Simulation summary

formula	symmetry	case	theory	remark	result
clean W(100)	-	one impact of a neutral 15 eV He atom, 0° off-normal, 0 K slab, initial line of flight 1.08 Å from W in the top layer and 1.44 Å from W at z = 1.5 Å, depth z positive into the slab from the outermost host atom	r²SCAN molecular dynamics	one trajectory, not a mean	kinetic energy of the projectile at t = 0.5 fs 14.97 eV; kinetic energy of the projectile at t = 2.9 fs 14.90 eV; kinetic energy of the projectile at t = 5.3 fs 14.70 eV; kinetic energy of the projectile at t = 7.8 fs 13.87 eV; kinetic energy of the projectile at t = 10.5 fs 9.40 eV; kinetic energy of the projectile at t = 13.6 fs 10.51 eV
dissociative ionization of gaseous MoH2Cl4 into MoHCl4 + H⁺ + 2 e⁻ by electron impact	-	-	B2GP-PLYP-D3(BJ)//ωB97X-D3(BJ)	not checked against measurements; the neutral has a lower form	thermodynamic energy threshold E_thr at 0 K 15.11 eV
Ga(HP2O7)(OH)(H2O)3⁻ (aq)	-	octahedral, singlet, ligand bound by 2 phosphoryl O, protonated at phosphoryl O; ligand, in any protonation state: pyrophosphate	B3LYP-D4/C-PCM with 12 explicit outer waters	-	mean Ga–O_phosphoryl distance 1.983 Å; average Ga–O distance to the hydroxo ligands 1.950 Å; average gallium–water bond length 2.034 Å; no. of H-bonds donated to outer H₂O 5; number of HOH···solute hydrogen bonds from the outer waters 8
cubic TiN	No. 225	uniaxial tension along [111] superimposed on a constant hydrostatic pressure of 8 GPa, other stress components relaxed, stress and strain relative to the hydrostatic state	r²SCAN	-	volume change at 15% tensile strain 8.3 %; volume change at 17.5% tensile strain 9.9 %
bare Mo(110) versus amorphous SiO2 with 4.1 OH per nm²	-	initial uptake of Mo(CO)6 after the inhibitor benzenethiol (100 Pa; a layer with a one-molecule gap in each cell wherever it stays), precursor at 10 Pa	transition-state theory on rev-vdW-DF2//r²SCAN+rVV10 (no better than guessing on published processes)	this method missed its lab check on sticking probabilities; first steps on ideal surfaces, not a film's selectivity; one patch of a glass that a learned potential made; the slab has a lower form; this approach missed its lab check on selectivity; uptake on Mo(110) may be too high	log10 of the ratio of the uptake rate on Mo(110) to that on SiO2 at 150 °C 11.6; log10 of the ratio of the uptake rate on Mo(110) to that on SiO2 at 250 °C 10.3; log10 of the ratio of the uptake rate on Mo(110) to that on SiO2 at 350 °C 9.3
gas-phase dissociative electron attachment e⁻ + MoCp2H → MoCpH⁻ + Cp	-	-	ωB97M-V//ωB97X-D3(BJ)	not checked against measurements	thermodynamic energy threshold E_thr at 0 K 4.09 eV
single-layer WSe2 capped with one H-WSTe layer (S-W-Te, Te outermost) in AbA-BaB stacking order	-	stacking written from the bottom layer up, anion sites capitalized, lattice mismatch fully accommodated by strain	HSE06 on r²SCAN+rVV10 geometries	not checked against measurements	absolute Γ-point VBM position (referenced to the vacuum above) -3.929 eV; fraction of the VBM probability density in layer 1 from the bottom 63 %; fraction of the VBM probability density in layer 2 from the bottom 37 %; conduction band minimum at 0.56 of the way along Γ–K relative to the top vacuum level -2.853 eV; projected weight of the lowest-energy conduction band state on layer 1 from the bottom 2 %; projected weight of the lowest-energy conduction band state on layer 2 from the bottom 98 %
CH3C(CH2)CH2 on N-terminated ε-TaN(10-11)	-	-	r²SCAN+rVV10//rev-vdW-DF2	the same calculation in rev-vdW-DF2 missed its lab check	E_f (vs. CH4(g), H2(g)) 1.88 eV
monoclinic HfO2	No. 14	C substituting for O next to a H interstitial defect, charge -1, on the O site with 4 Hf at 2.14 to 2.25 Å, atom: Hf with 6 O at 2.05 to 2.33 Å, 1 C at 2.17 Å and 1 H at 2.17 Å, 2.2 Å from the defect	r²SCAN ΔSCF	such values missed their lab check, which had only other elements; the frozen core may make Hf's shifts 10 to 20% too large	binding-energy shift of the Hf 4f photoemission peak from its position in the defect-free material -0.86 eV; initial-state component of the hafnium 4f XPS chemical shift, referenced to the defect-free host -0.65 eV; ΔEB(Hf 4f) due to final-state effects (vs. the pristine host) -0.21 eV
MgF2(110) surface	-	reaction Mg* + 2 F* + SiI4(g) → Mg vacancy + MgFI(g) + SiFI3(g) at a top Mg atom (originally bonded to 5 F), 1.58 nm² supercell	r²SCAN+rVV10	this method missed its lab check on which materials etch	ΔE_rxn per atom removed (overall reaction) 5.35 eV
interstitial O in the subsurface of Ni/Si-terminated NiSi(111)	-	axes b < a < c, the most weakly bound atom of an adsorbed layer of 10.4 O atoms/nm² (8 per cell), with the others left on the surface, most stable site 2.15 to 4.3 Å deep	rev-vdW-DF2	the layer reconstructs the surface, and other reconstructions may be lower	height of O relative to the top atomic plane of the clean surface -3.57 Å; nearest O–Si separation 1.69 Å; nearest O–Ni separation 1.98 Å; distance from O to its nearest O neighbor in the adlayer 4.84 Å; QTAIM charge of O -1.58 e
P21/c monoclinic phase of HfO2 with Ba dopants at 6.25% of cation sites and charge-neutralizing O vacancies at 3.12% of sites	-	in-plane lattice fixed to the polar phase's (001) plane at +2% biaxial strain, most stable orientation of this phase, one Hf30Ba2O62 special quasirandom structure	LDA	not checked against measurements	direction-averaged clamped-strain static permittivity 18.3; out-of-plane static dielectric constant at constant strain, long and twofold axes lying in the film plane 21.0; one third of the trace of the optical dielectric tensor 4.91; smallest eigenvalue of the static εr tensor at zero strain change 15.7; second-largest principal static permittivity at constant strain 18.1; highest principal static relative permittivity at constant strain 21.1
W in place of Nb at the 180° domain wall on (11-20) in R3c LiNbO3	-	the Y wall, charge +1, defect at (0, 0, 0) of the non-polar parent's rhombohedral cell, one defect per 82 Å² of wall	PBEsol on r²SCAN+rVV10 geometries	not checked against measurements; uncorrected for its images' field, which can attract the wall	E_bind (defect–wall, positive when attractive) 0.002 eV; abs(E_domain 1 − E_domain 2) of the defect 0.002 eV
amorphous form of InGaZnO4	-	mean spectrum of 8 random O atoms, sample 3, generated by quenching, no defect introduced, smeared by 1 eV, energy axis anchored to the peak position measured for ZnO	r²SCAN with a full core hole	not checked against measurements; a learned potential made the glass	absolute height of the 1st of 2 peaks in the oxygen K-edge absorption spectrum 0.99 Mb; peak absorption cross section at the oxygen K edge (2nd peak out of 2) 0.79 Mb
the gas-phase dissociation HOI⁺ → OH + I⁺	-	-	ωB97M-V//ωB97X-D3(BJ)	not checked against measurements	energy of dissociation at 0 K 2.59 eV
hexagonal ZnO (P63mc) with Zr substituting for 6.25% of the Zn atoms (2.6×10²¹ cm⁻³)	-	periodic charge-neutral doping, pristine r2SCAN lattice constants, SOC not included	TASK on r²SCAN geometries	the same calculation in HSE06 missed its lab check	computed ΔEg on doping (host-like band edges) -0.325 eV